Ag$_{4}$Hg$_{3}$Sn$_{2}$Se$_{9}$ [Cm] (carriers: holes) was studied in HSE06 with spin-orbit coupling where it matters, averaged at 300 K, over all directions, where its HSE06 mean hole effective mass m$_{h}$* equals 0.48 m0.
Mn$_{6}$Co$_{5}$Ga [Cmmm] was studied in r²SCAN, where its maximum local moment m$_{max}$ equals 3.30 μB, its μ$_{0M}$ equals 2.15 T, its magnitude of the spin polarisation of the Fermi-level density of states equals 48 % and its energy gain of the FM state over the most stable alternative spin configuration equals 71 meV per magnetic atom.